Crystal  Case  Theory  Remark  Energy relative to the polar Pca21 film [meV per formula unit]
t-Hf₀.₅Zr₀.₅O₂ (P42/nmc) with 3.12% N on the anion sites and 1.56% compensating O vacancies (per O site)  epitaxially strained to the (001) plane of the polar phase at 0% biaxial strain, in its own lowest-energy orientation, single Hf₁₆Zr₁₆O₆₁N₂ SQS  r2SCAN meta-GGA  the same calculation in r2SCAN+rVV10 missed its lab check  36.2
polar o-HfO₂ with 6.25% of the cations replaced by In and 1.56% of the O sites left vacant as compensation  epitaxially strained to the (111) plane of the polar phase at 0% biaxial strain, in its own lowest-energy orientation, single Hf₃₀In₂O₆₃ SQS  HSE06 on r2SCAN+rVV10 geometries  not checked against measurements  0.0